Calculated properties

Calculations on an N vacancy near the interface of pseudomorphic Al0.5Ga0.5N on GaN(0001) (1.6 Å into the GaN from interface 1, the Ga face, (0001), of GaN against Al0.5Ga0.5N, at a site bonded to 4 Ga) with hybrid DFT (HSE06) (remark: one site in one model; this method missed its lab check) yield an isotropic hyperfine coupling constant A_iso of the 69Ga nucleus with the most spin density, charge state +2 of 74.2 MHz.